First-principles data

Compound & Theory & Hirshfeld partial charge on the Ru atom of the first reactant [e] & Internuclear distance of the reacting Si–Cl bond in the second reactant [Å] & BO_Mayer(Si–Cl) of the reacting bond in reactant 2 & q_Hirshfeld(Si) in reactant 2 [e] \\
\hline
formation of Ru(SiH2Cl)Cl3(CO)2 from RuCl2(CO)2 and SiH2Cl2 by gas-phase oxidative addition & ωB97X-D3(BJ) & 0.47 & 2.04 & 1.18 & 0.35 \\